DFT results

| Formula | Space group | Theory | Density [g/cm³] | Energy above competing phases [meV/atom] | Cohesive energy [eV/atom] |
|---|---|---|---|---|---|
| CFNaO3Rb2 | C2 | r2SCAN meta-GGA | 3.44 | 51 | 4.55 |